We ran sX-LDA on O [P42/mnm, #136] (at 8 GPa) and found that its net magnetic moment μ is 1.00 Bohr magnetons per atom.

We ran r2SCAN meta-GGA on Cr2Cu2SbS6 [C2/m, #12] (spins parallel) and found that its net magnetic moment μ is 0.45 Bohr magnetons per atom.

We ran GGA-PBEsol on CoNi2Pd [P4/mmm, #123] (-1% biaxial strain in the (001) plane) and found that its net magnetic moment μ is 0.81 Bohr magnetons per atom.

We ran GGA-PBEsol on Mn2Fe2CoNi3 [Fmmm, #69] (remark: doubtful: the cells may differ in a second way, such as a distortion that only some of them made, so their differences needn't come from the stated change) and found that its net magnetic moment μ is 0.00 Bohr magnetons per atom.